MgCa2Ba in P4/mmm, No. 123; MACE-MPA-0 (machine-learned potential); volume per atom: 41 Å³/atom
HfZrS2Se2 in Cm; optB88-vdW; volume per atom: 24 Å³/atom